{"compound": "amorphous mixed oxide of indium, gallium and zinc in the atomic proportions 2:1:3", "system": "12 Ga atoms, defect-free quenched configuration #2", "method": "DFT (r2SCAN)", "remark": "such values missed their lab check; a learned potential made the glass", "average absolute nuclear quadrupole coupling constant C_Q of ⁷¹Ga across all sites [MHz]": 13.7, "average absolute ⁷¹Ga NQCC (C_Q) across the 9 sites bonded to 4 O atoms [MHz]": 12.2, "average absolute ⁷¹Ga NQCC (C_Q) across the 3 sites bonded to 5 O atoms [MHz]": 18.1}